First-principles data

| Crystal | Space group | Method | Remark | Energy of mixing from Sr2HfSnO6 and Ca2HfSnO6 in the I4/m structure [meV/atom] |
|---|---|---|---|---|
| SrCaHfSnO6 | I-4, No. 82 | PW91 | doubtful: it includes the strain energy of another functional's geometry | 0.823 |